Calculated properties

harmonic transition-state theory on r2SCAN+rVV10//rev-vdW-DF2 run on surface reaction Al(Me-amd)Cl(ads) → Al(Me-amd)(ads) + Cl(ads) on Al₃Sc(111) with mixed Al/Sc termination, Me-amd: N,N'-dimethylacetamidinate (remark: the same calculation in rev-vdW-DF2 missed its lab check on barriers) finished: log10 of the forward rate constant in s⁻¹ (200 °C) = 9.6, log10 of the forward rate constant in s⁻¹ (300 °C) = 10.2, log10 of the forward rate constant in s⁻¹ (400 °C) = 10.5, log10 of the backward rate constant in s⁻¹ (300 °C, per site at unit coverages) = 13.1
harmonic transition-state theory on r2SCAN+rVV10//rev-vdW-DF2 run on surface reaction Al(N(CH3)2)I(ads) → AlI(ads) + N(CH3)2(ads) on aluminum-terminated Al3Ta(110) (remark: the same calculation in rev-vdW-DF2 missed its lab check on barriers) finished: log10 of the forward rate constant in s⁻¹ (200 °C) = -0.1, log10 of the forward rate constant in s⁻¹ (300 °C) = 2.2, log10 of the forward rate constant in s⁻¹ (400 °C) = 3.8
harmonic transition-state theory on optB88-vdW//rev-vdW-DF2 run on dissociation of adsorbed HCOOH into adsorbed CHOH and O on Co(0001) (remark: the same calculation in rev-vdW-DF2 missed its lab check on barriers; the barrier may be far too high, as the path may not begin at the reactant's lowest pose) finished: log10 of the forward rate constant in s⁻¹ (200 °C) = 4.0, log10 of the forward rate constant in s⁻¹ (300 °C) = 5.4, log10 of the forward rate constant in s⁻¹ (400 °C) = 6.3, log10 of the backward rate constant in s⁻¹ (300 °C, per site at unit coverages) = 4.6, log10 of the reaction probability per collision from the gas (300 °C) = -5.2
harmonic transition-state theory on RPBE//rev-vdW-DF2 run on dissociation of adsorbed SiHCl into adsorbed SiCl and H on Ni(111) (remark: the saddle is mainly another motion than the bond's breaking) finished: log10 of the forward rate constant in s⁻¹ (200 °C) = 13.0, log10 of the forward rate constant in s⁻¹ (300 °C) = 13.0, log10 of the forward rate constant in s⁻¹ (400 °C) = 12.9, log10 of the backward rate constant in s⁻¹ (300 °C, per site at unit coverages) = 6.6
harmonic transition-state theory on RPBE//rev-vdW-DF2 run on dissociation of adsorbed MoO(OH)Br2 into adsorbed MoOBr2 and OH on Si-terminated hexagonal MoSi2(10-11) finished: log10 of the forward rate constant in s⁻¹ (200 °C) = 9.7, log10 of the forward rate constant in s⁻¹ (300 °C) = 10.3, log10 of the forward rate constant in s⁻¹ (400 °C) = 10.7, log10 of the backward rate constant in s⁻¹ (300 °C, per site at unit coverages) = 3.2
harmonic transition-state theory on RPBE//rev-vdW-DF2 run on cyclo[C(CH(CH3)2)CHCHC(CH2)CHCH]* → cyclo[C(C(CH3)2)CHCHC(CH2)CHCH]* + H* on Ru(0001) finished: log10 of the forward rate constant in s⁻¹ (200 °C) = 6.4, log10 of the forward rate constant in s⁻¹ (300 °C) = 7.5, log10 of the forward rate constant in s⁻¹ (400 °C) = 8.3, log10 of the backward rate constant in s⁻¹ (300 °C, per site at unit coverages) = 8.2
harmonic transition-state theory on rev-vdW-DF2 run on MoO2(C2H5)I + H → MoO2I + C2H6 reaction with all species adsorbed on Mo(110) (remark: this method missed its lab check on barriers; only an estimate, as no saddle converged) finished: log10 of the forward rate constant in s⁻¹ (200 °C, per site at unit coverages) = 3.7, log10 of the forward rate constant in s⁻¹ (300 °C, per site at unit coverages) = 5.8, log10 of the forward rate constant in s⁻¹ (400 °C, per site at unit coverages) = 7.3
harmonic transition-state theory on rev-vdW-DF2 run on reaction dmap* → CH3N(CH3)CH2C(CH3)O* + H* on Si-terminated NiSi2(111), dmap: 1-dimethylamino-2-propoxide (remark: this method missed its lab check on barriers; the barrier may be too low, as DFT didn't follow the whole path) finished: log10 of the forward rate constant in s⁻¹ (200 °C) = -1.9, log10 of the forward rate constant in s⁻¹ (300 °C) = 0.8, log10 of the forward rate constant in s⁻¹ (400 °C) = 2.7, log10 of the backward rate constant in s⁻¹ (300 °C, per site at unit coverages) = 5.4
harmonic transition-state theory on r2SCAN+rVV10//rev-vdW-DF2 run on reaction Ni(acac)* → Ni* + acac* on Al/Ni-terminated NiAl(110) precovered with 6.4 O per nm², 0.94 nm² cell, acac: acetylacetonate (remark: the same calculation in rev-vdW-DF2 missed its lab check on clean surfaces' barriers; the surface itself rearranges; the saddle has no imaginary mode on a rigid slab; the search may have missed a lower arrangement of the layer) finished: log10 of the forward rate constant in s⁻¹ (200 °C) = 3.2, log10 of the forward rate constant in s⁻¹ (300 °C) = 4.8, log10 of the forward rate constant in s⁻¹ (400 °C) = 5.9
harmonic transition-state theory on r2SCAN+rVV10//rev-vdW-DF2 run on reaction HI* → H* + I* on Ni/Si-terminated NiSi(010) (axes b < a < c) (remark: the same calculation in rev-vdW-DF2 missed its lab check on barriers; no saddle was found on the path) finished: log10 of the forward rate constant in s⁻¹ (200 °C) = 12.8, log10 of the forward rate constant in s⁻¹ (300 °C) = 13.0, log10 of the forward rate constant in s⁻¹ (400 °C) = 13.1, log10 of the backward rate constant in s⁻¹ (300 °C, per site at unit coverages) = -2.5, log10 of the reaction probability per collision from the gas (300 °C) = 0.0
harmonic transition-state theory on r2SCAN+rVV10//rev-vdW-DF2 run on CH2C(O)CHCHCHCH + O → CH2C(O)CHCCHCH + OH reaction with all species adsorbed on Rh(111) (remark: the same calculation in rev-vdW-DF2 missed its lab check on barriers; the slab's lower magnetic state isn't used) finished: log10 of the forward rate constant in s⁻¹ (200 °C, per site at unit coverages) = -1.5, log10 of the forward rate constant in s⁻¹ (300 °C, per site at unit coverages) = 1.2, log10 of the forward rate constant in s⁻¹ (400 °C, per site at unit coverages) = 3.1, log10 of the backward rate constant in s⁻¹ (300 °C, per site at unit coverages) = 1.2
harmonic transition-state theory on r2SCAN+rVV10//rev-vdW-DF2 run on reaction Al(N(CH3)2)(Me-amd)* → Al(Me-amd)* + N(CH3)2* on Al-terminated θ-CuAl2(001), Me-amd: N,N'-dimethylacetamidinate (remark: the same calculation in rev-vdW-DF2 missed its lab check on barriers) finished: log10 of the forward rate constant in s⁻¹ (200 °C) = 3.7, log10 of the forward rate constant in s⁻¹ (300 °C) = 5.4, log10 of the forward rate constant in s⁻¹ (400 °C) = 6.6, log10 of the backward rate constant in s⁻¹ (300 °C, per site at unit coverages) = 6.1
harmonic transition-state theory on optB88-vdW//rev-vdW-DF2 run on loss of one H atom from adsorbed CHNH2 to the surface, forming CHNH* and H*, on Si-terminated NbSi2(10-12) (remark: the same calculation in rev-vdW-DF2 missed its lab check on barriers; the surface itself rearranges) finished: log10 of the forward rate constant in s⁻¹ (200 °C) = 4.6, log10 of the forward rate constant in s⁻¹ (300 °C) = 6.1, log10 of the forward rate constant in s⁻¹ (400 °C) = 7.2, log10 of the backward rate constant in s⁻¹ (300 °C, per site at unit coverages) = 2.4
harmonic transition-state theory on r2SCAN+rVV10//rev-vdW-DF2 run on elementary step SiFI2* + * → SiFI* + I* on C54-TiSi2(111) with Si termination (remark: the same calculation in rev-vdW-DF2 missed its lab check on barriers) finished: log10 of the forward rate constant in s⁻¹ (200 °C) = 11.5, log10 of the forward rate constant in s⁻¹ (300 °C) = 11.6, log10 of the forward rate constant in s⁻¹ (400 °C) = 11.7, log10 of the backward rate constant in s⁻¹ (300 °C, per site at unit coverages) = 10.0
harmonic transition-state theory on rev-vdW-DF2 run on splitting of adsorbed SiF into fluorine and silicon adatoms on the PtSi(011) face terminated by its silicon layer (axes chosen so that b < a < c) (remark: this method missed its lab check on barriers) finished: log10 of the forward rate constant in s⁻¹ (200 °C) = 4.6, log10 of the forward rate constant in s⁻¹ (300 °C) = 6.0, log10 of the forward rate constant in s⁻¹ (400 °C) = 7.0, log10 of the backward rate constant in s⁻¹ (300 °C, per site at unit coverages) = 3.4
harmonic transition-state theory on rev-vdW-DF2 run on dissociation of adsorbed CHCHCHCHCCHO into adsorbed CCHCHCHCCHO and H on Ir(211) (remark: this method missed its lab check on barriers) finished: log10 of the forward rate constant in s⁻¹ (200 °C) = 4.0, log10 of the forward rate constant in s⁻¹ (300 °C) = 5.7, log10 of the forward rate constant in s⁻¹ (400 °C) = 6.9, log10 of the backward rate constant in s⁻¹ (300 °C, per site at unit coverages) = 5.1
harmonic transition-state theory on optB88-vdW//rev-vdW-DF2 run on dissociation of adsorbed CHC(O)CF2O into adsorbed CHC(CF2)O and O on Cu(111) (remark: the same calculation in rev-vdW-DF2 missed its lab check on barriers) finished: log10 of the forward rate constant in s⁻¹ (200 °C) = -2.5, log10 of the forward rate constant in s⁻¹ (300 °C) = 0.3, log10 of the forward rate constant in s⁻¹ (400 °C) = 2.3, log10 of the backward rate constant in s⁻¹ (300 °C, per site at unit coverages) = 10.8
harmonic transition-state theory on RPBE//rev-vdW-DF2 run on the reaction AlH2(Cp)* → AlH2* + (Cp)* on Al/Co-terminated CoAl(110) (remark: the program warned about an electronic state) finished: log10 of the forward rate constant in s⁻¹ (200 °C) = 8.4, log10 of the forward rate constant in s⁻¹ (300 °C) = 9.3, log10 of the forward rate constant in s⁻¹ (400 °C) = 9.9, log10 of the backward rate constant in s⁻¹ (300 °C, per site at unit coverages) = 9.9, log10 of the reaction probability per collision from the gas (300 °C) = 0.0
harmonic transition-state theory on optB88-vdW//rev-vdW-DF2 run on reaction of adsorbed Al(CH3)2 with adsorbed Ti(CH3)Cl3 to give adsorbed Al(CH3)2Cl and adsorbed Ti(CH3)Cl2 on Al-terminated γ-TiAl(110) (remark: the same calculation in rev-vdW-DF2 missed its lab check on barriers; only an estimate, as no saddle converged) finished: log10 of the forward rate constant in s⁻¹ (200 °C, per site at unit coverages) = 7.5, log10 of the forward rate constant in s⁻¹ (300 °C, per site at unit coverages) = 8.3, log10 of the forward rate constant in s⁻¹ (400 °C, per site at unit coverages) = 8.8, log10 of the backward rate constant in s⁻¹ (300 °C, per site at unit coverages) = 9.6
harmonic transition-state theory on r2SCAN+rVV10//rev-vdW-DF2 run on Ta(NH2)F3* dissociation to Ta(NH)F3* + H* over ε-TaN(10-11) with N termination (remark: the same calculation in rev-vdW-DF2 missed its lab check on barriers) finished: log10 of the forward rate constant in s⁻¹ (200 °C) = 2.6, log10 of the forward rate constant in s⁻¹ (300 °C) = 4.4, log10 of the forward rate constant in s⁻¹ (400 °C) = 5.7, log10 of the backward rate constant in s⁻¹ (300 °C, per site at unit coverages) = -6.3
harmonic transition-state theory on optB88-vdW//rev-vdW-DF2 run on dissociation of adsorbed MoO(NH3)Cl2 into adsorbed MoO(NH3)Cl and Cl on Mo/N-terminated β-Mo2N(001) (remark: the same calculation in rev-vdW-DF2 missed its lab check on barriers) finished: log10 of the forward rate constant in s⁻¹ (200 °C) = 12.7, log10 of the forward rate constant in s⁻¹ (300 °C) = 12.7, log10 of the forward rate constant in s⁻¹ (400 °C) = 12.7, log10 of the backward rate constant in s⁻¹ (300 °C, per site at unit coverages) = 9.8
harmonic transition-state theory on r2SCAN+rVV10//rev-vdW-DF2 run on dissociation of adsorbed BN into adsorbed B and adsorbed N on Si-terminated RhSi(011) with the MnP structure (b < a < c setting) (remark: the same calculation in rev-vdW-DF2 missed its lab check on barriers) finished: log10 of the forward rate constant in s⁻¹ (200 °C) = -18.1, log10 of the forward rate constant in s⁻¹ (300 °C) = -12.7, log10 of the forward rate constant in s⁻¹ (400 °C) = -8.9, log10 of the backward rate constant in s⁻¹ (300 °C, per site at unit coverages) = 5.8
harmonic transition-state theory on RPBE//rev-vdW-DF2 run on *SiH4 + *Cl → *SiH3 + *HCl on the mixed Co/Si-terminated CoSi(100) surface finished: log10 of the forward rate constant in s⁻¹ (200 °C, per site at unit coverages) = 5.8, log10 of the forward rate constant in s⁻¹ (300 °C, per site at unit coverages) = 7.0, log10 of the forward rate constant in s⁻¹ (400 °C, per site at unit coverages) = 7.9, log10 of the backward rate constant in s⁻¹ (300 °C, per site at unit coverages) = 11.8
harmonic transition-state theory on optB88-vdW//rev-vdW-DF2 run on the reaction AlH(N(CH3)2)* → AlH* + N(CH3)2* on Al-terminated RuAl(100) (remark: the same calculation in rev-vdW-DF2 missed its lab check on barriers) finished: log10 of the forward rate constant in s⁻¹ (200 °C) = 3.5, log10 of the forward rate constant in s⁻¹ (300 °C) = 5.4, log10 of the forward rate constant in s⁻¹ (400 °C) = 6.7, log10 of the backward rate constant in s⁻¹ (300 °C, per site at unit coverages) = 10.6